compound & system & functional & remark & result \\
\hline
interstitial H near the interface of HfO2/SiO2 on Si(001) (model 2) & 0.6 Å into the Si from interface 4, the lower (001) face of Si against SiO2, bonded to 1 O at charge +1, bonded to 1 Hf + 1 Si at charge -1 & hybrid DFT (HSE06) & one site in one model; one charge is only metastable; its depth differs with its charge; this method missed its lab check & thermodynamic transition level ε(+1/0) relative to the Si valence band maximum 1.83 eV; CTL (+1/0) depth below the Si CBM -0.70 eV; (+1/0) charge transition level above the a-HfO$_{2}$ VBM 4.57 eV; E$_{c}$ − E(+1/0), amorphous HfO$_{2}$ 0.99 eV; (+1/0) charge transition level above the a-SiO$_{2}$ VBM 5.54 eV; E$_{c}$ − E(+1/0), amorphous SiO$_{2}$ 1.93 eV \\
O vacancy with added 2 Cl near the interface of SiO2 on Si(001) (model 2) & 0.8 angstroms inside the silicon from interface 1 & HISS & one site in one model; one charge is only metastable; the passivant doesn't stay bonded at the defect; includes a wider rearrangement of the stack; the same calculation in HSE06 missed its lab check & thermodynamic transition level ε(0/-2) relative to the Si valence band maximum 2.15 eV \\
interstitial O near the HfO$_{2}$/Si(001) interface & interface 2, HfO$_{2}$ against the lower (001) face of Si, 0.9 Å into the Si, bonded to 2 Si when charged 0, to 2 Si when charged -2 & TASK & one site in one model; one charge is only metastable; its rebonding leaves an atom further out short of a bond; the defect moves or rebonds away from this site; the same calculation in HSE06 missed its lab check & thermodynamic transition level ε(-1/-2) relative to the Si valence band maximum -0.65 eV \\